DFT results

## L12 Ni₃Cr
PBEsol results
magnetic moment: 0.54 μB/atom

## GaNiGe (P4/nmm, #129)
PET-OMat-S (machine-learned potential) results
V/N: 14.9 Å3/atom

## I₄Br₃F (Imm2, #44)
r²SCAN+D3(BJ) results
directionally averaged hole effective mass (harmonic mean): 2.430 m₀
highest Γ-point phonon frequency of the simulation cell: 291.1 cm-1
E_mix (ref. IBr and IF, both Cmcm): -1.581 meV atom⁻¹

## AuMg₂Eu (Cmcm, #63)
HSE06 results
calculated energy gap: 0.00 eV

## Au₃Nb (P6₃/mmc, #194)
r²SCAN+SOC results
DOS near EF (about ±0.2 eV): 0.904 states/eV per atom

## PdRb₂F₂Br₂ (Pmm2, #25)
PBEsol results
remark: without LO-TO splitting
highest-frequency Γ mode without LO–TO splitting: 428 cm-1

## MgZn3S2Te2 (Amm2)
PBEsol+D3(BJ) results
me*: 0.15 m₀

## Al₂RuCa (P4/mmm, #123)
PET-OMAD-S (machine-learned potential) results
Hill shear modulus: 61.01 GPa
aggregate Young's modulus Y (VRH): 148.2 GPa
elastic constant C11: 170.9 GPa
elastic constant C12: 62.03 GPa
elastic constant C13: 51.91 GPa
elastic constant C33: 119.8 GPa

## Ga₂PdIrSr (I4̄m2, #119)
PET-OMAD-S (machine-learned potential) results
formation enthalpy: -0.62 eV atom⁻¹

## CuAu₂PS₄ (I4̄, #82)
PBEsol results
remark: doubtful: the gap is so narrow that the bands may be inverted
me*: 0.08 m₀

## ZnLaSi (P4/nmm, #129)
PET-OMAD-S (machine-learned potential) results
formation enthalpy: -0.45 eV atom⁻¹

## InCa₄ (I4/m, #87)
LDA results
wavenumber of the lowest-lying optical phonon at the Brillouin zone centre (negative if imaginary): 93.65 cm-1

## GaNb₂Hf₂ (I4/mmm, #139)
r²SCAN results
V/N: 18.9 Å3/atom

## beryllium selenide (P4/nmm, #129), -0.5% uniaxial strain parallel to [100]
HSE06+D3 results
V/N: 18.6 Å3/atom

## Cd₄BeSeTe₄ (Imm2, #44)
PBEsol results
directionally averaged hole effective mass (harmonic mean): 0.173 m₀
Hill shear modulus: 16.37 GPa
aggregate Young's modulus Y (VRH): 43.92 GPa
Poisson's ratio from the Hill-averaged bulk and shear moduli: 0.342
speed of sound (longitudinal, polycrystalline): 3.438 km s⁻¹

## GaPdHfLi (F4̄3m, #216)
LDA results
V/N: 14.7 Å3/atom